First-principles data

We ran DFT-r2SCAN on a (001) thin film of TaSn (about 11 Å thick, with Ga for the outermost Sn) and found that its work function is 4.11 eV.
We ran DFT-PBEsol on the (110) surface of Hf2FeCu (P4/mmm) (6.6 Å film) and found that its work function is 4.11 eV.
We ran DFT-r2SCAN on the Ta<sub>3</sub>W<sub>5</sub>(110) surface (P4/mmm, No. 123) (4.5 Å film) and found that its work function is 4.71 eV.
We ran DFT-HSE06 on the ordered Hf<sub>0.8</sub>Ti<sub>0.2</sub>Zn(101) surface (P4/mmm, No. 123) (12.6 Å film) (remark: doubtful) and found that its work function is 3.90 eV.
We ran DFT-PBEsol on the Mg<sub>2</sub>Pd(100) surface (I4/mcm, No. 140) (9.5 Å film) and found that its work function is 3.37 eV.
We ran DFT-PBEsol on the LiLaAg<sub>2</sub>P<sub>2</sub>(10-10) surface (P-3m1, No. 164) (11.1 Å film) and found that its work function is 4.58 eV.
We ran HISS on the CoPtNi<sub>2</sub>(100) surface (I-4m2, No. 119) (9.0 Å film) (remark: doubtful: the cells may be in different spin or electronic states, so their differences needn't come from the stated change) and found that its work function is 4.36 eV.
When a (001) thin film of Mn<sub>4</sub>Al<sub>3</sub> (about 10 Å thick ({100} on the underlying cubic axes)) is calculated with TASK, the work function is 3.26 eV.
We ran DFT-r2SCAN on a (001) thin film of silver ferrite (about 10 Å thick (on the ordered crystal's own axes), with Na for the outermost Ag) (remark: doubtful) and found that its work function is 3.08 eV.
When the Sc<sub>2</sub>In<sub>3</sub>(100) surface (P4/m, No. 83) (10.6 Å film) is calculated with DFT (LDA), the work function is 4.01 eV.
When the copper germanide(311) surface (Pm-3m, No. 221) (6.6 Å film) is calculated with DFT-HSE06, the work function is 4.46 eV. Experimentally, Cu3Ge (ε1 (orthorhombic), Pmmn) has a work function of 4.47 eV (film, epitaxial on c-plane sapphire, twinned, average over surface, KPFM).
When the (001) surface of TiPd4 (I4/m) (3.8 Å film) is calculated with DFT (LDA), the work function is 4.76 eV.
We ran DFT-HSE06 on a (10-10) film of VMoSi (about 12 Å thick (on the ordered crystal's own axes), with Zr for the outermost V) and found that its work function is 4.43 eV.
When the (101) surface of V8W (I4/mmm) (11.3 Å film) is calculated with DFT-HSE06, the work function is 3.81 eV.
We ran DFT-PBEsol on a (101) thin film of platinum silicide (about 8 Å thick, with Co for the outermost Pt) and found that its work function is 4.34 eV.
When the (0001) surface of Mg6Rh2Pd (P-3m1) (16.9 Å film) is calculated with MS-B86bl, the work function is 3.10 eV.
We ran DFT-HSE06 on the IST(100) surface (Immm, No. 71) (8.6 Å film) and found that its work function is 4.48 eV.
We ran DFT-PBEsol on the Ti<sub>3</sub>B<sub>4</sub>(010) surface (Immm, No. 71) (6.5 Å film) and found that its work function is 4.34 eV.
When the YScGa(001) surface (Pnma, No. 62) (8.2 Å film) is calculated with DFT-PBEsol, the work function is 3.01 eV.
We ran DFT (LDA) on an atomically thin sheet of ZrReSe<sub>4</sub> (C2/m, No. 12) (1 layer) and found that its work function is 5.45 eV.
We ran DFT (LDA) on a (110) thin film of ScIrGa<sub>2</sub> (about 8 Å thick (on the ordered crystal's own axes)) and found that its work function is 3.80 eV.
When the TaAsTe(001) surface (Immm, No. 71) (19.3 Å film) is calculated with DFT-HSE06, the work function is 4.97 eV.
When the Ba<sub>2</sub>AuCu(11-20) surface (R3m, No. 160) (4.5 Å film) is calculated with DFT-HSE06, the work function is 2.60 eV.
When the (001) surface of Mg6Sn5Bi (Immm) (7.2 Å film) is calculated with DFT-PBEsol, the work function is 4.02 eV.